La2CuP2O (space group C2/m, no. 12), -1% isotropic strain within the (001) plane by DFT (r2SCAN) -> longest distance from P to its first shell of neighbours 2.308 Å, strain normal to the (001) plane 0.782 %
In3PAs2 (space group Imm2), -0.8% biaxial strain in the (001) plane by DFT (r2SCAN) -> longest distance from P to its first shell of neighbours 2.570 Å, strain normal to the (001) plane 0.866 %
InAl3P4 (space group Amm2, no. 38), -2% isotropic strain within the (100) plane by DFT (PBEsol) -> longest distance from P to its first shell of neighbours 2.486 Å, strain normal to the (100) plane 1.477 %
C16H24B2P2 (space group P-1, no. 2), under 2 GPa pressure by r2SCAN+D3(BJ) -> longest distance from P to its first shell of neighbours 1.885 Å, change in volume -10.90 %
CrV3P4 (space group Pm), -1% biaxial strain in the (001) plane by DFT (r2SCAN) -> longest distance from P to its first shell of neighbours 2.728 Å, strain normal to the (001) plane 0.633 %
TaAsP (space group P2/c, no. 13), +1.6% uniaxial deformation along [010] by DFT (r2SCAN) -> longest distance from P to its first shell of neighbours 2.999 Å, mean transverse strain -0.280 %
C2Cl4N3P (space group Cmcm), at 0.5 GPa by HSE06+D3 -> longest distance from P to its first shell of neighbours 1.607 Å, change in volume -5.095 %
In2Ga3P4Sb (space group Cm, no. 8), +1.2% uniaxial deformation along [010] by DFT (r2SCAN) -> longest distance from P to its first shell of neighbours 2.565 Å, mean transverse strain -0.289 %